DFT results

## N vacancy with added O near the SiO2/GaN(1-100) interface, 0.5 Å into the GaN from interface 1
TASK results
remark: one site in one model; the same calculation in HSE06 missed its lab check
transition level above valence band of GaN (+1/-1): 2.52 eV

## O vacancy with added NH near the interface of Al2SiO5 on GaN(0001), 0.8 Å into the amorphous Al2SiO5 from interface 1, the Ga face, (0001), of GaN against Al2SiO5
HISS results
remark: one site in one model; the same calculation in HSE06 missed its lab check
transition level above valence band of GaN (+2/0): 1.49 eV

## an N dangling bond (backed by three Ga) with O in place of the N near the interface of Si3N4 on the polar faces of GaN, 1.1 Å into the GaN from interface 2, the N face, (000-1), of GaN against Si3N4
HISS results
remark: one site in one model; a metastable level in HSE06; the carrier is trapped on other atoms nearby; the same calculation in HSE06 missed its lab check
transition level above valence band of GaN (+1/0): 1.15 eV

## vacant Ga site near the interface of pseudomorphic Al0.5Ga0.5N on GaN(0001), 3.5 Å into the Al0.5Ga0.5N from interface 2, the N face, (000-1), of GaN against Al0.5Ga0.5N, at a site bonded to 4 N
TASK results
remark: one site in one model; one charge is only metastable; the defect moves or rebonds away from this site; the same calculation in HSE06 missed its lab check
transition level above valence band of GaN (+4/+3): -0.72 eV
transition level above valence band of GaN (+3/0): -0.23 eV

## near-interface V_Ga at Al2O3/GaN(0001), 3.4 Å into the GaN from interface 1, the Ga face, (0001), of GaN against Al2O3
HSE06 results
remark: one site in one model; the defect moves or rebonds away from this site; includes a wider rearrangement of the stack; this method missed its lab check
transition level above valence band of GaN (+4/+3): 0.38 eV
transition level above valence band of GaN (+3/+2): 1.36 eV
transition level above valence band of GaN (+2/-3): 1.88 eV

## an N vacancy with added H near the interface of pseudomorphic Al0.25Ga0.75N on GaN(0001), 1.0 Å into the Al0.25Ga0.75N from interface 1, the Ga face, (0001), of GaN against Al0.25Ga0.75N
TASK results
remark: one site in one model; a metastable level in HSE06; the passivant doesn't stay bonded at the defect; the same calculation in HSE06 missed its lab check
transition level above valence band of GaN (+2/+1): 2.19 eV

## Ga dangling bond (backed by three N) with added NH2 near the interface of HfO2 on GaN(0001), 0.7 Å into the GaN from interface 1, the Ga face, (0001), of GaN against HfO2
TASK results
remark: one site in one model; a metastable level in HSE06; a lower structure may be missing; the passivant also bonds to other atoms; its depth differs with its charge; the same calculation in HSE06 missed its lab check
transition level above valence band of GaN (+2/+1): 0.41 eV